Calculated properties

According to PBEsol+DMFT, Ni4VHf [Pmmn] has a maximum PM-phase persistent d-shell moment of 0.154 μB, a largest equal-time local magnetic moment of any d shell of 1.875 μB and a quasiparticle mass renormalization of 1.316.